DFT results

With r2SCAN meta-GGA, we obtain for cadmium metasilicate [#15] a net magnetic moment μ of 0.0 μB per atom.
Calculations on yttrium diselenide [#129] with DFT (PBE) yield a net magnetic moment μ of 0.0 μB per atom.
With r2SCAN meta-GGA, we obtain for Na$_2$VTeO$_6$ [#46] a net magnetic moment μ of 0.0 μB per atom.
Calculations on FeSc$_2$O$_4$(OH) [#9] with r2SCAN meta-GGA yield a net magnetic moment μ of 0.0 μB per atom.
With HSE06 hybrid DFT, we obtain for lutetium tellurate [#58] a net magnetic moment μ of 0.0 μB per atom.
With DFT (PBE), we obtain for KRh$_2$S$_2$ [#139] a net magnetic moment μ of 0.2 μB per atom.
With r2SCAN+rVV10, we obtain for RbNi$_4$O$_8$ [#12] (remark: the magnetic order is undecided) a net magnetic moment μ of 0.1 μB per atom.
With r2SCAN meta-GGA, we obtain for Ta5NbCN2 [Cm] a net magnetic moment μ of 0.0 μB per atom.